{"formula": "Ti₃CoPd₂Ge₃", "sg": "Amm2, No. 38", "xc": "PET-OMat-S (machine-learned potential)", "lowest q = 0 optical phonon frequency ν_opt (minus sign if imaginary) [cm-1]": 61.57}
{"formula": "Ni₂InBi", "sg": "P4mm, No. 99", "xc": "r²SCAN", "lowest q = 0 optical phonon frequency ν_opt (minus sign if imaginary) [cm-1]": 56.47}
{"formula": "KSbSe2", "sg": "P4/mbm", "xc": "SevenNet-0 (machine-learned potential)", "lowest q = 0 optical phonon frequency ν_opt (minus sign if imaginary) [cm-1]": -57.91}
{"formula": "Sc₄Pd₂AgIn", "sg": "R3̄m, No. 166", "xc": "PET-OMat-S (machine-learned potential)", "lowest q = 0 optical phonon frequency ν_opt (minus sign if imaginary) [cm-1]": 35.78}
{"formula": "CdMg2ZnS4", "sg": "P3m1", "xc": "AM05", "lowest q = 0 optical phonon frequency ν_opt (minus sign if imaginary) [cm-1]": 45.61}
{"formula": "Sb2S2Se", "sg": "R3m", "xc": "r2SCAN+D3(BJ)", "lowest q = 0 optical phonon frequency ν_opt (minus sign if imaginary) [cm-1]": 48.31}
{"formula": "Ti₄Mo₃", "sg": "C2/m, No. 12", "xc": "EAM (force field)", "lowest q = 0 optical phonon frequency ν_opt (minus sign if imaginary) [cm-1]": 139.4}
{"formula": "hcp copper", "xc": "MEAM (force field)", "lowest q = 0 optical phonon frequency ν_opt (minus sign if imaginary) [cm-1]": 110.1}
{"formula": "SiPdGe", "sg": "Pnma, No. 62", "xc": "PET-OMat-S (machine-learned potential)", "lowest q = 0 optical phonon frequency ν_opt (minus sign if imaginary) [cm-1]": 60.97}
{"formula": "FeCoPd₄Pt₁₀", "sg": "C2/m, No. 12", "xc": "PET-OMat-S (machine-learned potential)", "lowest q = 0 optical phonon frequency ν_opt (minus sign if imaginary) [cm-1]": 45.54}
{"formula": "Ba₂MnTeO₆", "sg": "P4/mmm, No. 123", "xc": "PBEsol", "lowest q = 0 optical phonon frequency ν_opt (minus sign if imaginary) [cm-1]": 92.31}
{"formula": "V₃WNi₃Si₅", "sg": "R3m, No. 160", "xc": "MACE-MPA-0 (machine-learned potential)", "lowest q = 0 optical phonon frequency ν_opt (minus sign if imaginary) [cm-1]": 65.98}
{"formula": "InGa3As3Sb", "sg": "R3m", "xc": "MACE-MPA-0 (machine-learned potential)", "lowest q = 0 optical phonon frequency ν_opt (minus sign if imaginary) [cm-1]": 32.43}
{"formula": "C₈H₁₂N₄", "sg": "P1̄, No. 2", "case": "at 2 GPa", "xc": "rVV10", "lowest q = 0 optical phonon frequency ν_opt (minus sign if imaginary) [cm-1]": 93.72}
{"formula": "RbGdTe2", "sg": "R-3m", "xc": "PBEsol", "lowest q = 0 optical phonon frequency ν_opt (minus sign if imaginary) [cm-1]": 63.96}
{"formula": "C₇H₈O₂Te", "sg": "P1̄, No. 2", "xc": "rVV10", "lowest q = 0 optical phonon frequency ν_opt (minus sign if imaginary) [cm-1]": 29.71}